Computed values

1. orthorhombic TaTe5 [Cmcm, orthorhombic], isolated sheet, number of layers: 2: optB88-vdW calculated E_g 0.00 eV
2. monoclinic PdRu5Zr6 [C2/m, monoclinic], Hf(Zr) (14-fold site), 1-in-12 replacement: PBEsol N(E) within ~0.4 eV of E_F 0.575 states/eV per atom
3. monoclinic Gd2Si2O7 [C2/m, monoclinic], neutral V(O) (site 3 of 3), 33-atom supercell, elemental reference states: PBEsol E_form 6.02 eV
4. (100) monoclinic Al3Ga2Zn2 surface [C2/m, monoclinic], 5.7 Å slab: r2SCAN surface energy σ 0.74 J/m2
5. orthorhombic Zn8Ag2Ir [Immm, orthorhombic]: PBEsol Debye temperature derived from elastic moduli 254.9 K
6. monoclinic ZnCa2NAs [P2_1/m, monoclinic]: PBEsol mean atomic volume 19.1 Å³/atom
7. (11-20) rhombohedral Cr2Ti2CN3 surface [R-3m, rhombohedral], 7.4 Å slab: PBEsol (remark: doubtful) calculated E_g 0.00 eV
8. orthorhombic Ta2SrBa5N6 [Amm2, orthorhombic]: HSE06 (remark: doubtful: the cell and its end members may not have kept one structure) alloy formation enthalpy from the Cmcm parent compounds Sr3TaN3 and Ba3TaN3 13.17 meV atom⁻¹
9. CoNi3Cu2 [P4mm]: PBEsol N(E) within ~0.2 eV of E_F 1.158 states/eV per atom, degree of spin polarisation around E_F -65.08 %, Voigt–Reuss–Hill shear modulus 89.51 GPa, Hill-averaged Young's modulus 234.8 GPa, elastic stiffness c11 360.4 GPa, elastic stiffness c12 91.26 GPa
10. ZrS2 [R-3m]: optB86b-vdW electron effective mass m* 0.52 m₀
11. monoclinic Sr12SiGe3O4 [Pm, monoclinic]: MACE-MPA-0 (machine-learned potential) compression modulus 48 GPa
12. monoclinic HgCu2GeSSe3 [Cm, monoclinic]: r2SCAN mean atomic volume 22.4 Å³/atom
13. LaAs2 [P21/c], (001) surface, 5.1 Å film: PET-MAD-S 1.6 (machine-learned potential) surface energy σ 0.99 J/m2
14. NbPO5 [P4/nmm], V substituting for Nb, 1 in 4: LDA (remark: doubtful: it includes the strain energy of another functional's geometry) substitution energy E_sub 2.30 eV
15. ZrSnTe4 [Cmc21], sheet, 1 layer: r2SCAN+D3(BJ) calculated E_g 0.91 eV
16. monoclinic Ni8PtCoMn2 [P2/m, monoclinic], Al(Ni) (site 2 of 5), 12.5% Al-doped: r2SCAN unit cell dimension a 5.125 Å, lattice constant b 3.566 Å, lattice parameter c 8.126 Å, average distance from the impurity site to the 12 nearest atoms 2.576 Å, change in average atomic volume 2.078 %